PBEsol predicts that InGaAl2As3Sb (P1) (1 + 1 superlattice) has a CBM effective mass of 0.06 mₑ. GLLB-SC gives Hf2ZrTiO8 (P-4m2) (2 + 2 superlattice) a CBM effective mass of 1.85 mₑ. PBE gives CsRbO2 (Pmmn) (1 + 1 superlattice) a CBM effective mass of 0.57 mₑ. r2SCAN gives Al2AsP (P3m1) (3 + 3 superlattice) a CBM effective mass of 0.38 mₑ. r2SCAN gives Sr2Ca2As2O (Cmm2) (2 + 2 superlattice) a CBM effective mass of 0.30 mₑ. LDA predicts that Zn2GeSe2S2 (Fmm2) (1 + 1 superlattice) (remark: doubtful) has a CBM effective mass of 0.21 mₑ. PBEsol predicts that Zn4TeSeS2 (Pm) (2 + 2 superlattice) has a CBM effective mass of 0.13 mₑ. GFN1-xTB (tight binding) gives WSeS (tungsten sulfoselenide) (P-3m1) (2 + 2 superlattice) a CBM effective mass of 0.68 mₑ. PBE gives half-Heusler TiNiGe a CBM effective mass of 0.96 mₑ. LDA gives Y4AlInN6 (Pmmm) (1 + 1 superlattice) (remark: doubtful) a CBM effective mass of 0.31 mₑ. LDA predicts that LiAgPdO2 (Imm2) has a CBM effective mass of 0.73 mₑ. PBEsol predicts that wurtzite MgSe (P63mc) has a CBM effective mass of 0.19 mₑ. MS2 predicts that LiAsSe2 (Cm) has a CBM effective mass of 0.09 mₑ. PBE gives Si2TeS3 (C2) a CBM effective mass of 0.54 mₑ. mBJ predicts that YInAlN3 (P3m1) has a CBM effective mass of 0.56 mₑ. GLLB-SC gives ideal beta-cristobalite germanium dioxide (Fd-3m) a CBM effective mass of 0.38 mₑ. r2SCAN predicts that MgCdSi2P4 (I-4) has a CBM effective mass of 0.39 mₑ. PBE gives Al2VSbO8 (P3m1) (1 + 1 superlattice) a CBM effective mass of 0.97 mₑ. PBEsol gives Zn2SeTe (P-4m2) a CBM effective mass of 0.09 mₑ. PBE gives Sc2AlGaN4 (P3m1) (1 + 1 superlattice) a CBM effective mass of 0.26 mₑ. PBE gives GaAlAs2 (Cm) a CBM effective mass of 0.08 mₑ. PBE gives Ag2GaAlO4 (P-3m1) a CBM effective mass of 0.36 mₑ. r2SCAN gives BaPbHfSnO6 (P4/mmm) (2 + 2 superlattice) a CBM effective mass of 0.44 mₑ. PBEsol predicts that Ga4SbPAs2 (Pc) (2 + 2 superlattice) (remark: doubtful: the gap is so narrow that the bands may be inverted) has a CBM effective mass of 0.03 mₑ. LDA predicts that AgYTe2 (I-42d) has a CBM effective mass of 0.98 mₑ. LDA predicts that In3GaTe2S2 (P3m1) (remark: doubtful: the gap is so narrow that the bands may be inverted) has a CBM effective mass of 0.30 mₑ. LDA gives MgSn2I3Br3 (P-31m) (2 + 2 superlattice) a CBM effective mass of 0.29 mₑ. PBEsol predicts that BaSrZrSnO6 (P4mm) (1 + 1 superlattice) has a CBM effective mass of 0.32 mₑ. r2SCAN gives AlSbO3 (Pm-3m) a CBM effective mass of 0.18 mₑ. PBEsol gives cubic lanthanum aluminate a CBM effective mass of 0.52 mₑ. LDA predicts that rock-salt strontium selenide has a CBM effective mass of 0.38 mₑ. PBEsol gives RbLiSe (P4/nmm) a CBM effective mass of 0.25 mₑ.